Formula; Symmetry; Case; Method; Remark; Result
the aqueous cleavage of the Si-O bond of Si(OH)2F-OH by HF with H3PO4; -; 3 further explicit waters, etchant at 1 mol/L, its parts already together, associative path; ωB97M-V/SMD//B3LYP-D4; this method missed its lab check; "electronic energy of the pre-reaction complex with respect to the separated reactants -43.0 kJ mol⁻¹; ΔEel(separated reactants → TS1, Si–F formation + H transfer) -26.3 kJ mol⁻¹; electronic energy of formation of the first intermediate (adduct) from the isolated reactants -60.4 kJ mol⁻¹; relative electronic energy of TS2 (H transfer, separated reactants as zero) -43.5 kJ mol⁻¹; ΔEel(separated reactants → adduct IM2) -48.3 kJ mol⁻¹; electronic energy of INT3 (adduct) relative to the separated reactants -60.6 kJ mol⁻¹"
amorphous ternary oxide containing indium and gallium in a mole ratio of 1 to 5; -; "O atom (bonded to 1 In and 2 Ga; 2.96 Å from the defect) at an O vacancy (charge 0; the missing O was bonded to 3 Ga; nearest metals Ga at 1.4 Å, Ga at 1.7 Å, Ga at 2.8 Å, Ga at 3.1 Å and Ga at 3.3 Å)"; r2SCAN; "not checked against measurements; a learned potential made the glass; includes a lasting rearrangement of the glass; with the core hole its sign may differ"; "ΔEB(O 1s, initial state) with respect to the pristine-film O average -0.17 eV; initial-state O 1s core-level binding energy shift relative to the same atom in the defect-free structure -0.14 eV"
inward diffusion of F at the stepped Ir(211) surface; -; the most weakly bound atom of an adsorbed layer of 9.6 F atoms/nm² (7 per cell), with the others left on the surface, from its most stable site up to 2.15 Å deep to that 2.15 to 4.3 Å deep; RPBE on rescaled rev-vdW-DF2 geometries; "not checked against measurements; metastable, as a structure with a displaced host atom lies over 1 eV lower; a lower minimum on the outer side makes the barrier from there higher; the saddle leads to a state with a displaced host atom"; overall electronic energy barrier (w/o ZPVE) 0.68 eV
MoC; P-6m2; substitutional Ga on the C site; r2SCAN; -; "QTAIM atomic charge q(Ga) -0.15 e; magnetic moment on the Ga atom 0 Bohr magnetons; Ω_rel 11.4 Å³; closest Ga-Mo contact 2.34 Å; closest Ga-C contact 2.82 Å"
a free-standing (0001) film of 6 cation layers cut from wurtzite (P63mc) AlN; -; 2×2 cell, with 1 × (F⁻ added on the positive face and H⁺ added on the negative face) per 33 Å² cell, faces named by its polarization as cut; r2SCAN on r2SCAN+rVV10 geometries; "not checked against measurements; the film left that phase as it relaxed, and what it became depends on the search"; "surface excess energy per unit area relative to the parent crystal and gaseous HF at 0 K, averaged over both sides 1.625 J/m^2; 0 K formation energy E_form relative to wurtzite bulk (P63mc) and HF(g) 281.6 meV per cation"
4H-SiC; -; substitutional P on the Si site paired with substitutional Sc on the Si site, 4H polytype, charge +1, spin 1/2, on the quasi-cubic site of Si and the quasi-cubic site of Si, about C1 symmetry, nucleus: C with 3 Si at 1.86 to 1.88 Å and 1 Sc at 2.15 Å, with the most spin; PBEsol on HSE06 geometries; -; "carbon-13 contact hyperfine coupling 31.2 MHz; anisotropic ¹³C HFC A_aniso (A∥ = A_iso + 2A_aniso) 31.5 MHz; ∫(ρ↑ − ρ↓) dV over the atom's Voronoi cell 0.331 electrons"
the reaction 5/3 Al(CH3CH(CH2)CH3)3(g) + Co(tmeda)Cl2(g) → CoAl(s) + 2/3 AlCl3(g) + tmeda(g) + 5 CH3C(CH2)CH3(g) + 5/2 H2(g); -; tmeda: tetramethylethylenediamine; RPBE//rev-vdW-DF2; this method missed its lab check, putting depositions too far uphill; "reaction energy (electronic) -0.26 eV; Gibbs free energy change at 200 °C for gaseous reactants and products each at 1 bar -5.56 eV; Gibbs free energy change at 300 °C for gaseous reactants and products each at 1 bar -6.49 eV; Gibbs free energy change at 400 °C for gaseous reactants and products each at 1 bar -7.43 eV"
thermal ALD of NiSi on Ni/Si-terminated NiSi(010) (axes b < a < c) from NiCp2, then SiHCl3, then H2; -; doses: 10 Pa for 2 s then 100 Pa for 10 s then 100 Pa for 10 s, with 5 s purges; a mean-field microkinetic model on r2SCAN+rVV10//rev-vdW-DF2 (worse than guessing on published processes); "this model missed its lab check; growth from the precursor alone may be false; the model has no sink for the precursor's carbon, so any that stays limits growth; some by-products' volatility is assumed; saturation is unsure, as dense layers rebuild the surface; self-limited growth, off the film's composition, with solid NiCl2 favoured"; "net growth per cycle (GPC) of Ni at 200 °C 1.2 atoms/nm²; net growth per cycle (GPC) of Si at 200 °C 0.067 atoms/nm²"
bare monoclinic-phase HfO2 (-111) substrate; -; "S atom (bonded to H and C, and to Hf of the surface; donating an H bond to O) of intact adsorbed BuSH, areal coverage of 0.76 per square nanometer"; r2SCAN on r2SCAN+rVV10 geometries; -; "ground-state partial charge on S from Bader analysis -0.17 e; Q_Bader of S (final state, incl. core-hole charge) -0.15 e; adsorbate Bader electron gain in the core-hole state (overstates charge transfer) 0.23"
Mg diffusion along the coincidence interface of Mo(001) with TiN(001); -; 8:9 heterointerface supercell, azimuthal angle 45°, misfit strain of -0.7% and -0.7% accommodated in TiN; r2SCAN; "this method missed its lab check; an idealized interface"; "Em of the Mg–vacancy complex on Mo sites, ∥ [010] 1.76 eV; Em of the Mg–vacancy complex on Mo sites, ∥ [-100] 1.76 eV; Mg interstitial(cy) migration barrier along [010] 1.74 eV; Mg interstitial(cy) migration barrier along [-100] 1.74 eV"
zinc-blende BN; -; substitutional Si on the B site paired with a N-site vacancy, charge 0, spin 1, about C3v symmetry, nucleus: B with 4 N at 1.55 to 1.57 Å, 4.22 Å from the atom with the most spin, mean of 6 alike; PBEsol on HSE06 geometries; -; "¹¹B isotropic HFCC 5.92 MHz; axial part b of the boron-11 hyperfine tensor (where A∥ = a + 2b) 1.04 MHz; CQ(¹¹B) -0.08 MHz; ∫(ρ↑ − ρ↓) dV over the atom's Voronoi cell 0.015 electrons"
pristine (111) facet of Rh; -; ordered monolayer of the amine C8H19N (R-NH2 → RNH2*, R = octyl); r2SCAN+rVV10 on rev-vdW-DF2 geometries; "not checked against measurements; a small difference, which magnifies errors"; "differential reaction energy per molecule from 4.02 to 4.60 molecules/nm² (negative = favorable) -0.7 eV; differential reaction energy per molecule from 4.60 to 5.36 molecules/nm² (negative = favorable) -1.1 eV"
non-crystalline SiO2 carrying 4.1 OH per nm² of surface; -; "Cl atom (bonded to Ta; Cl-Ta 2.26 Å) of intact adsorbed TaCl5, areal coverage of 0.69 per square nanometer"; r2SCAN ΔSCF on r2SCAN+rVV10 geometries; "not checked against measurements; one small patch, and a learned potential made the glass; the surface is metastable, as it has a lower form"; "core-level Cl 2p3/2 binding-energy shift relative to Cl bonded to Ta in gaseous TaCl5, a mean over 5 such atoms -0.91 eV; initial-state Cl 2p3/2 core-level shift vs. Cl bonded to Ta in gas-phase TaCl5, averaged over 5 such atoms -0.29 eV; ΔBE_final(Cl 2p3/2) vs. Cl bonded to Ta in gas-phase TaCl5, averaged over 5 atoms of this kind -0.62 eV"
Ta; Im-3m; Bi diffusing by the vacancy mechanism, occupying the Ta lattice site, associated with a missing Ta atom; RPBE on r2SCAN geometries; not checked against measurements; "barrier to long-range 3D migration 1.03 eV; E_saddle,max (solute hops) − E_min (solute–vacancy pair) 0.38 eV; solute–vacancy binding energy (positive = attractive) 0.59 eV"
8-formula-unit BaZrO3 perovskite supercell with 1 Nb substituted for Zr and 1 N for O; -; most stable configuration found, fully relaxed, P4 symmetry, pseudocubic a ≤ b ≤ c; PBEsol on r2SCAN+rVV10 geometries; not checked against measurements; "mean Born effective charge Z*aa of N -2.11 e; mean Born charge of nitrogen in the b direction -2.11 e; average c-axis Born charge of nitrogen -5.61 e"
N2H4(ads) → NH2NH(ads) + H(ads) on Ru(0001) at a PF3 precoverage of 2.9 nm⁻²; -; surface cell area 1.02 nm²; harmonic transition-state theory on r2SCAN+rVV10//rev-vdW-DF2; the same calculation in rev-vdW-DF2 missed its lab check on clean surfaces' barriers; "log₁₀ of the forward rate constant kf (s⁻¹) at 200 °C 4.4; log₁₀ of the forward rate constant kf (s⁻¹) at 300 °C 6.0; log₁₀ of the forward rate constant kf (s⁻¹) at 400 °C 7.1; log10 of the site-normalized backward rate constant in s⁻¹ at unit coverages, 300 °C -0.3"